Computed values

Q: What does DFT-r2SCAN give for a neutral Ti-on-Mo antisite in tetragonal Ti5MoCu2 [I4/mmm, no. 139] (32-atom cell)?
A: The average DOS within approximately ±0.4 eV of the Fermi level is 1.257 states/eV per atom.

Q: What does DFT-PBEsol give for Ni substituting for Rh in cubic ScHfRhZn [F-43m, no. 216] (1 in 8)?
A: The average DOS within approximately ±0.4 eV of the Fermi level is 0.716 states/eV per atom.